According to r2SCAN meta-GGA, Si3≡C• + NH2 near the polar-face SiO2/4H-SiC interface (1.0 Å into the 4H-SiC from interface 2, the C face, (000-1), of 4H-SiC against SiO2) (remark: one site in one model; the site was built around H, so may be tight; a lower structure may be missing; its depth differs with its charge; not checked against measurements) has a passivation reaction energy (negative if exothermic) exchanging atoms with N2 molecules and H2 molecules (Fermi level at mid-gap of 4H-SiC) of -0.83 eV and a passivation reaction energy (negative if exothermic) from NH3, releasing 1/2 H2 (Fermi level at mid-gap of 4H-SiC) of 0.16 eV.
According to HISS, a Si dangling bond (backed by two O and one Si) with added NH2 near the interface of SiO2 on Si(001) (model 2) (0.9 Å into the amorphous SiO2 from interface 1) (remark: one site in one model; the defect moves or rebonds away from this site; the site was built around H, so may be tight; a lower structure may be missing; its depth differs with its charge; not checked against measurements) has a passivation reaction energy (negative if exothermic) exchanging atoms with N2 molecules and H2 molecules (Fermi level at mid-gap of Si) of -1.81 eV and a passivation reaction energy (negative if exothermic) from NH3, releasing 1/2 H2 (Fermi level at mid-gap of Si) of -0.58 eV.
According to HSE06+D3(BJ), an S vacancy with added NH near the interface of amorphous HfO2 on monolayer MoS2 (1.5 Å into the monolayer MoS2 from interface 1) (remark: one site in one model; the passivant doesn't stay bonded at the defect; includes a wider rearrangement of the stack; not checked against measurements) has a passivation reaction energy (negative if exothermic) exchanging atoms with N2 molecules and H2 molecules (Fermi level at mid-gap of monolayer MoS2) of -3.34 eV and a passivation reaction energy (negative if exothermic) from NH3, releasing H2 (Fermi level at mid-gap of monolayer MoS2) of -2.22 eV.
According to HISS, a Ge dangling bond (backed by two O and one Ge) with added NH2 near the interface of GeO2 on Ge(001) (model 2) (1.2 Å into the amorphous GeO2 from interface 1) (remark: one site in one model; the site was built around H, so may be tight; a lower structure may be missing; its depth differs with its charge; not checked against measurements) has a passivation reaction energy (negative if exothermic) exchanging atoms with N2 molecules and H2 molecules (Fermi level at mid-gap of Ge) of -2.06 eV and a passivation reaction energy (negative if exothermic) from NH3, releasing 1/2 H2 (Fermi level at mid-gap of Ge) of -0.83 eV.